{"formula": "InGaAl₄P₆", "sg": "#1", "xc": "r2SCAN+D3(BJ)", "remark": "doubtful", "average electron effective mass [m_e]": 0.34}
{"formula": "CoSO4", "sg": "Pnma", "case": "neutral Co-on-S antisite, 48-atom cell, from the pure elements", "xc": "DFT (PBEsol)", "remark": "not the ground state; doubtful", "formation enthalpy [eV]": 2.16}
{"formula": "V₅RhSi₂", "sg": "#115", "case": "neutral v_V defect (site 1 of 2), 32 atoms per supercell", "xc": "hybrid DFT (HSE06)", "average DOS within approximately ±0.4 eV of the Fermi level [states/eV per atom]": 0.551}
{"formula": "LaBiTe", "sg": "P4/nmm", "case": "I substituting for Te, 1 in 8", "xc": "TM", "remark": "doubtful: it includes the strain energy of another functional's geometry", "energy of substitution [eV]": -0.60}
{"formula": "(100)-oriented BaAg₄Sb₂ surface", "sg": "#136", "case": "8.5 Å thick layer", "xc": "DFT (r2SCAN)", "specific surface energy [J/m^2]": 0.53}
{"formula": "tetragonal NiRh₂O₄", "xc": "SOGGA", "average DOS within approximately ±0.4 eV of the Fermi level [states/eV per atom]": 0.614, "spin polarisation near the Fermi level [%]": -64.01, "largest local spin magnetic moment μ_spin [μB]": 1.280}
{"formula": "In3AlAs2Sb2", "sg": "Fmm2", "xc": "hybrid DFT (HSE06)", "theoretical widest band gap in the vicinity of the Fermi level [eV]": 0.509, "theoretical HOMO-LUMO energy gap ΔEHL [eV]": 0.509}
{"formula": "(100)-oriented Cd₅S₂Se₃ surface", "sg": "#119", "case": "8.5 Å thick layer", "xc": "DFT (r2SCAN)", "theoretical electronic band gap [eV]": 1.84}
{"formula": "(100)-oriented Rb₅Cl₄I surface", "sg": "#12", "case": "6.8 Å thick layer", "xc": "LAK", "remark": "doubtful: it includes the strain energy of another functional's geometry", "specific surface energy [J/m^2]": 0.37}
{"formula": "In7GaP7Sb", "sg": "Cm", "case": "neutral P vacancy (site 4 of 7), 32-atom cell", "xc": "DFT (PBEsol)", "theoretical HOMO-LUMO energy gap ΔEHL [eV]": 0.000}
{"formula": "MgInBr₃", "sg": "#62", "xc": "DFT (LDA)", "remark": "doubtful: it includes the strain energy of another functional's geometry", "ΔEf [eV atom⁻¹]": -1.42}
{"formula": "VRuIr₆", "sg": "#123", "case": "neutral Ir_Ru defect, 32 atoms per supercell, pure elements as reference", "xc": "DFT (r2SCAN)", "formation enthalpy [eV]": 0.14}
{"formula": "Mg₂SeI₂", "case": "Cl_Se defect in a sheet, substituted fraction x = 1/9", "xc": "DFT (PBEsol)", "remark": "doubtful", "net spin magnetisation per cell [μB]": 0.491, "largest local spin magnetic moment μ_spin [μB]": 0.015}
{"formula": "(010)-oriented Au₆Ag₂Ge surface", "sg": "#65", "case": "14.1 Å thick layer", "xc": "HISS", "theoretical electronic band gap [eV]": 0.00}
{"formula": "Na3BrI2", "sg": "Immm", "case": "(010) surface, 9.4 Å film", "xc": "HSEsol", "IP [eV]": 6.46}
{"formula": "Nb6Mo5Pt", "sg": "Immm", "case": "(001) surface, 6.8 Å film", "xc": "DFT (PBEsol)", "specific surface energy [J/m^2]": 3.17}